Within rVV10, a Zr-for-Bi substitution (Zr_Bi) (site 3 of 3) in InBi3Te6 (Cm, #8) (1-in-9 replacement) (remark: doubtful) is found to have a substitution energy of -1.0 eV.
Within HSE, the (110) surface of TlCu3Se2 (C2/m) (11.1 Å film) is found to have an E_vac − E_CBM of 2.9 eV.
RhPtAl2 (P4/mmm) was studied in rVV10, where its cell volume per atom equals 14 Å3/atom.
An Ag-for-Zn substitution (Ag_Zn) in Al2Zn2Mg (I4/mmm, #139) (1-in-10 replacement) was studied in HSE, where its density of states N(E) averaged over approximately E_F ± 0.4 eV equals 0.274 states/eV per atom.